- TaNbC2 (10-11) surface (#166), half a layer of Nb termination above C: r2SCAN work function 2.9 eV
- double perovskite Sr2CaMoO6, Li_Sr: r2SCAN with HSE06 band edges transition level above valence band (0/-1) 1.29 eV, transition level below conduction band (0/-1) 2.49 eV